Zn6Sc2Si3 in P-62m was studied in r2SCAN, where its small-sphere absorption in water over the 400–700 nm range equals 9.4 μm²/μm³ and its small-sphere absorption in water over the 700–1350 nm range equals 2.7 μm²/μm³.

Within r2SCAN, Co4GeN in C2/c is found to have a calculated band-gap energy of 0.00 eV.

MoSI in F-43m was studied in r2SCAN, where its S quadrupolar coupling magnitude equals 7.64 MHz, its frequency of the uppermost S NQR line equals 3.82 MHz, its I-site Vzz equals -26.4 ×10²¹ V/m², its quadrupole asymmetry parameter for iodine equals 0.00, its I quadrupolar coupling magnitude equals 440 MHz and its frequency of the uppermost I NQR line equals 132 MHz.

Within r2SCAN, FePt3 in Cmmm is found to have an absolute local spin moment on Fe including SOC of 3.43 Bohr magnetons, an absolute local spin moment on Pt including SOC of 0.36 Bohr magnetons and a total ms (with SOC) of 4.36 μB per formula unit.

C6H11N3O6 in P-1 was studied in HSE06, where its calculated band-gap energy equals 4.50 eV.

La12Ru6In in Im-3 was studied in r2SCAN, where its average Bader charge of La equals 0.90 e, its average Bader charge of Ru equals -1.47 e and its average Bader charge of In equals -1.47 e.

Zr8C4O in P-4m2 was studied in r2SCAN, where its reflectance at a wavelength of 450 nm equals 42 %, its reflectance at a wavelength of 550 nm equals 42 %, its reflectance at a wavelength of 633 nm equals 45 % and its reflectance at a wavelength of 650 nm equals 46 %.

Within r2SCAN, RuSbO4 in I41md is found to have a basal-plane hole effective mass of 2.5 m₀ and a hole effective mass along c of 3.7 m₀.